Calculated properties

LDA run on Mg4I3Br5, S atom occupying an I lattice site (S_{I}) (site 2 of 3) in a sheet, doped with 16.7% sulfur finished: conduction band minimum below the vacuum level = 6.2 eV
PBE run on LaScSi(1 0 0) slab (space group I4/mmm), 6.5 Å thick finished: mean NN distance = 2.918 Å, slab thickness between the outermost nuclei = 4.972 Å, smallest interatomic separation = 2.742 Å
MACE-MPA-0 (machine-learned potential) run on HfMoN2(11-20) slab (space group P-6m2), 4.5 Å thick finished: specific surface energy = 1.3 J m-2
LDA run on NiCuAl(1 1 0) slab (space group F-43m), 3.9 Å thick (remark: doubtful: it includes the strain energy of another functional's geometry) finished: specific surface energy = 1.6 J m-2
RPBE+D3 run on 2H-GaAs(10-10) slab, 10.3 Å thick finished: conduction band minimum below the vacuum level = 3.6 eV [measured: GaAs (F-43m): electron affinity 4.07 eV (p-type)]
PET-OMat-S (machine-learned potential) run on TaNbP2 (space group Pc), (010) surface, 14.1 Å film finished: specific surface energy = 2.2 J m-2
HSE06 run on WMoS2Te2 (space group P-6m2), Se atom occupying a S lattice site (Se_{S}), 1 out of 8 finished: calculated gap between the highest occupied and lowest unoccupied levels = 0.000 eV
MACE-MPA-0 (machine-learned potential) run on TiCo2Mn(1 1 0) slab (space group Fm-3m), 6.0 Å thick finished: specific surface energy = 2.0 J m-2
PBE+D3(BJ) run on cubic perovskite CsCaF3, neutral Ca antisite on the Cs site (Ca_{Cs}), 35-atom simulation cell finished: M_tot per cell = 1 Bohr magnetons, highest spin magnetic moment among all atomic sites = 0.365 Bohr magnetons
r²SCAN run on TaNbVN3 (space group P3m1), Na atom occupying a Ta lattice site (Na_{Ta}), 1 out of 4 finished: a-axis lattice constant = 2.903 Å, unit-cell edge length c = 8.324 Å, average distance from the impurity site to the 6 nearest atoms = 2.273 Å, relative variation of the volume per atom = -0.099 %
PBEsol run on fcc Pd (remark: doubtful) finished: D(E) averaged from about 0.4 eV below to about 0.4 eV above EF = 1.613 states/eV per atom
PBE run on BeZn5O6 (space group P31m) finished: effective mass of electrons = 0.21 mₑ
SevenNet-l3i5+D3(BJ) (machine-learned potential) run on MgCdZnO3 (space group Cm) finished: arithmetic mean of the Voigt and Reuss shear moduli = 29.85 GPa, polycrystalline Young's modulus (Hill) = 82.47 GPa, polycrystalline Poisson's ratio ν (Hill average) = 0.381
PBEsol run on NaLiSr6Ir2O12 (space group R32) finished: formation enthalpy = -2.2 eV atom⁻¹
PBEsol+SOC run on Re2C (space group P63/mmc), (10-10) surface, 9.9 Å film (remark: doubtful: it includes the strain energy of another functional's geometry) finished: specific surface energy = 3.9 J m-2
MACE-MPA-0 (machine-learned potential) run on CoPt3Cu2 (space group P3m1) finished: arithmetic mean of the Voigt and Reuss shear moduli = 74.48 GPa, polycrystalline Young's modulus (Hill) = 199.3 GPa, elastic stiffness constant C11 = 343.6 GPa, elastic stiffness constant C12 = 158.8 GPa, elastic stiffness constant C13 = 131.4 GPa, elastic stiffness constant C33 = 317.9 GPa
r²SCAN run on YSc2In2N5(0 1 0) slab (space group Imm2), 6.9 Å thick finished: mean NN distance = 2.271 Å, slab thickness between the outermost nuclei = 4.718 Å, smallest interatomic separation = 2.150 Å
PBE run on Pd2GeSi(1 1 0) slab (space group P4/mmm), 4.3 Å thick (remark: doubtful) finished: D(E) averaged from about 0.2 eV below to about 0.2 eV above EF = 0.418 states/eV per atom
PBE run on ZrRuP (space group P31m), neutral P antisite on the Ru site (P_{Ru}), relative to the pure elements, supercell of 27 atoms (remark: doubtful: it includes the strain energy of another functional's geometry) finished: defect formation enthalpy ΔHf = 1.2 eV
PBE+D3(BJ) run on LiMg2Sn(0 1 0) slab (space group Cm), 9.7 Å thick finished: D(E) averaged from about 0.2 eV below to about 0.2 eV above EF = 0.359 states/eV per atom
PBE run on NiSi, film with its surfaces parallel to the (001) planes, around 11 angstroms thick, outermost nickel swapped out for cobalt finished: D(E) averaged from about 0.2 eV below to about 0.2 eV above EF = 0.388 states/eV per atom
PBEsol run on CaSb2 (space group Cmcm), (100) surface, 9.1 Å film finished: mean NN distance = 2.993 Å, slab thickness between the outermost nuclei = 6.934 Å, smallest interatomic separation = 2.863 Å
r2SCAN+SOC run on ZrTiSe4 (space group P2/m), isolated sheet, 3L finished: vacuum work function = 5.5 eV
LDA run on Ga7AlAs8 (space group Pm), neutral As vacancy (site 6 of 6), 32-atom cell, from the pure elements (remark: doubtful: it includes the strain energy of another functional's geometry) finished: defect formation enthalpy ΔHf = 3.5 eV
r²SCAN run on Sn3PtSe8 (space group P-3m1) (remark: doubtful: it includes the strain energy of another functional's geometry) finished: formation enthalpy = -0.4 eV atom⁻¹
r²SCAN run on Na4SeSO8 (space group F222), Cl atom occupying an O lattice site (Cl_{O}) (4-fold site), 1 out of 16 finished: d_avg (doped site to nearest atom) = 2.673 Å, relative variation of the volume per atom = 8.078 %
PBE run on PtPdSi2(1 0 0) slab (space group Pmn2_1), 5.3 Å thick (remark: doubtful: it includes the strain energy of another functional's geometry) finished: specific surface energy = 1.5 J m-2
PBE run on PtCuAl3(11-20) slab (space group P3m1), 8.5 Å thick finished: vacuum work function = 4.6 eV
r2SCAN+rVV10 run on Cs2PtCl3F3 (space group Fmm2, no. 42), neutral Cl on the Pt site, 36-atom cell (remark: doubtful: the cell's symmetry or starting geometry may have kept it from a lower structure) finished: highest spin magnetic moment among all atomic sites = 0.349 Bohr magnetons
PBE run on NaCl-type ErP (remark: doubtful) finished: D(E) averaged from about 0.4 eV below to about 0.4 eV above EF = 2.358 states/eV per atom, spin polarisation of the electronic states near the Fermi level = -85.75 %
PBEsol run on CsCl-type TiFe finished: D(E) averaged from about 0.4 eV below to about 0.4 eV above EF = 0.401 states/eV per atom
PBEsol run on TaSn3Se8, Nb atom occupying a Sn lattice site (Nb_{Sn}) (site 1 of 2) in a sheet, 1 out of 6 finished: energy of substitution = -1.5 eV